Simulation summary

Crystal	Theory	Result
Os on Ru(0001) at 100 Pa and 200 °C	our DFT code (PBE)	lowest second-layer exchange energy -0.23 eV; activation energy of the reaction between O and H atoms 1.56 eV; Ea(OH + H) 0.84 eV; log10 of the cleaning time in s 3.86
Ni(111) surface at a temperature of 150 °C	VASP (RPBE)	lowest second-layer exchange energy 0.00 eV; ΔE_ads(CO) -1.50 eV; C-O stretch freq. (CO, top site) 2046 cm-1; fractional surface coverage (θ) of CO 0.50 ML
osmium (0001) facet at a temperature of 270 °C, a pressure of 10000 Pa and a strain of +2%	RPBE	lowest second-layer exchange energy 0.00 eV; activation energy of the reaction between O and H atoms 1.67 eV; Ea(OH + H) 0.86 eV
Pt on Ag(111) at 100 Pa and 100 °C	our DFT code (PBE)	lowest second-layer exchange energy -0.04 eV; activation energy of the reaction between O and H atoms 1.75 eV; Ea(OH + H) 0.98 eV; log10 of the cleaning time in s 10.5
Pt3Sn/Re(0001) slab strained by +2% and held at 250 °C	VASP (RPBE)	lowest second-layer exchange energy 1.11 eV; ΔE_ads(CO) -0.776 eV; CO–metal stretching vibration frequency in the atop geometry 430 cm-1; C-O stretch freq. (CO, top site) 2058 cm-1
Pt3Ge/Rh(111) slab strained by +1.5% and held at 250 °C	our DFT code (PBE)	lowest second-layer exchange energy 0.25 eV; CO–metal stretching vibration frequency in the atop geometry 474 cm-1; desorption temperature T_des 382 K; fractional surface coverage (θ) of CO 0.23 ML
Pt/Ru(0001) (ε = +2%, T = 250 °C, p = 10000 Pa)	our DFT code (PBE)	lowest second-layer exchange energy 0.78 eV; activation energy of the reaction between O and H atoms 0.68 eV; Ea(OH + H) 0.30 eV; log10 of the cleaning time in s -5.78
Pt/Rh(111) at +1% strain, 350 °C, 100 Pa	RPBE	lowest second-layer exchange energy 0.43 eV; activation energy of the reaction between O and H atoms 0.86 eV; Ea(OH + H) 0.23 eV
Rh(111) (ε = +1%)	our DFT code (PBE)	lowest second-layer exchange energy 0.00 eV; OH scaling-relation residual -0.03 eV; ORR overpotential 1.34 V
Pt3Sn/Pt(111) at −1% strain, 150 °C	RPBE	lowest second-layer exchange energy 0.44 eV